Calculated properties

| Formula | System | Method | Gadolinium displacement from the lattice site in the 0 charge state [angstrom] |
|---|---|---|---|
| B-niobium pentoxide | Gd_Nb | DD-RSH-CAM | 0.07 |